Computed values

IrSn [P-62m] | DFT-PBEsol | electrical resistivity due to phonon scattering at room temperature along the least resistive direction, with spin-orbit interaction 2.49 μΩ-cm | ratio of the largest to the smallest principal resistivity with spin-orbit coupling (SOC) 23.47 | Ziman electron-phonon resistivity at 77 K with SOC 1.33 μΩ-cm | temperature coefficient of resistivity (TCR) due to electron-phonon scattering at room temperature, including spin-orbit interaction 0.349 % per K | τ_Drude (300 K, SOC) 26.0 fs | ħω_p (PBEsol+SOC) 5.22 eV